Simulation summary

LaScO3 in P3m1 by DFT (r2SCAN) → E_f -3.65 eV/atom
TaGe (tantalum germanide) in P2₁3, no. 198 by MACE-MPA-0 (machine-learned potential) → V/N 16.6 Å3/atom
ZnSn3O4 in I4mm by DFT (LDA) → calculated lowest direct band-gap energy E_dir 1.873 eV
AlCdZnRh₄Ti in P4mm, no. 99 by DFT (r2SCAN) → near-Fermi-level density of states (DOS, window half-width ≈ 0.4 eV) 0.260 states/eV per atom
VPt₂S₆ (vanadium platinum sulfide) in R3̄, no. 148, ferromagnetic order by PBEsol+SOC → near-Fermi-level density of states (DOS, window half-width ≈ 0.4 eV) 0.468 states/eV per atom, largest local magnetic moment (spin contribution) 1.221 μ_B, highest atom-resolved orbital moment mL in absolute value 0.073 μ_B
Rb₂MnH₄ (rubidium manganese hydride) in I4/mmm, no. 139 by DFT (LDA) (remark: not the ground state) → near-Fermi-level density of states (DOS, window half-width ≈ 0.2 eV) 0.657 states/eV per atom, spin polarization around the Fermi energy -48.82 %, largest local magnetic moment (spin contribution) 3.512 μ_B
C10H4F2O2S in Pnma by DD-PBE0 → calculated lowest direct band-gap energy E_dir 6.298 eV
Al₄Ga₂N₅P in P3m1, no. 156 by MS1 → V/N 12.1 Å3/atom
ScCu5Sb in P4/mmm by hybrid DFT (HSE06) → near-Fermi-level density of states (DOS, window half-width ≈ 0.2 eV) 0.389 states/eV per atom
intermetallic FeCo₂Sn in P4/mmm, no. 123 by PBEsol+DMFT → long-time d-shell moment in the paramagnet (maximum over sites) 2.538 μ_B, maximum instantaneous local moment of a d shell 2.733 μ_B
Ti₂C (titanium carbide) in P3̄m1, no. 164 by DFT (LDA) → E_f -0.65 eV/atom
WSi (tungsten silicide) in P2₁3, no. 198, uniaxial strain ε = +1.5% along [111] by DFT (r2SCAN) → V/N 14.5 Å3/atom
Sr₂MnReO₆ (strontium manganese rhenium oxide) in Fm3̄m, no. 225 by DFT (r2SCAN) (remark: doubtful) → near-Fermi-level density of states (DOS, window half-width ≈ 0.2 eV) 0.454 states/eV per atom, spin polarization around the Fermi energy -27.21 %, largest local magnetic moment (spin contribution) 3.892 μ_B
Al₄Te₂SeS in R3m, no. 160 by r²SCAN+D3(BJ) → directionally averaged hole effective mass (harmonic mean) 0.482 m0, shear modulus (VRH average) 17.85 GPa, Hill Young's modulus EH 44.28 GPa, c11 90.54 GPa, c12 23.62 GPa
Zr₄PSe₅ in C2/m, no. 12, +0.8% (001) biaxial strain by DFT-PBEsol → near-Fermi-level density of states (DOS, window half-width ≈ 0.2 eV) 0.342 states/eV per atom, ΔE vs. the undeformed cell 1.390 meV/atom, average in-plane stress (tensile positive) 1.250 GPa
intermetallic V₃Ag in Pm3̄m, no. 221 by DFT-PBEsol → E_f 0.34 eV/atom